Calculated properties

Within HSE06 + SOC, positive charge carriers (holes) in BiO3Sr in R3 (remark: The holes are so heavy that they may hop rather than move in bands, which the calculation assumes) is found to have a Seebeck coefficient S at T = 300 K and doping concentration 1e+18 cm⁻³ of 826 μV/K, a Seebeck coefficient S at T = 300 K and doping concentration 1e+19 cm⁻³ of 628 μV/K, a Seebeck coefficient S at T = 300 K and doping concentration 1e+20 cm⁻³ of 429 μV/K and a Seebeck coefficient S at T = 300 K and doping concentration 1e+21 cm⁻³ of 227 μV/K.